Al2 Cu1 Se4 (space group I4̄2m), (101) surface, film thickness 9.5 Å; r²SCAN+SOC; WF 5.97 eV
ordered CdS₀.₅Te₀.₂₅Se₀.₂₅ (space group I4̄); PBEsol; heat of formation -0.53 eV/atom
spinel nickel orthogermanate; GW (G0W0@r²SCAN); calculated largest Eg near the Fermi energy 3.538 eV; calculated gap between the highest occupied and lowest unoccupied levels 3.538 eV
Br1 Co2 Na5 S4 (space group I4mm), neutral Na-site vacancy (14-fold site), 36-atom cell, chemical potentials of the pure elements; r²SCAN; E_f 2.57 eV
Ga1 Ni6 Ti1 (space group P4/mmm); AM05; density of states within about 0.4 eV of the Fermi energy 0.828 states/eV per atom
Sc2PdCuAl4 (space group Amm2), (010) surface, 10.3 Å film; rev-vdW-DF2 (remark: doubtful: it includes the strain energy of another functional's geometry); surface energy σ 1.74 J/m2
Al6 Ta1 V1 (space group P4/mmm), substitutional Hf impurity at the Ta site, sublattice concentration 1/4; HSE06; density of states within about 0.4 eV of the Fermi energy 0.158 states/eV per atom
KMgTlSiTe4 (space group I222), Br substituting for Te, 1 in 16; PBEsol; cell spin magnetic moment 1 μB; highest spin magnetic moment among all atomic sites 0.272 μB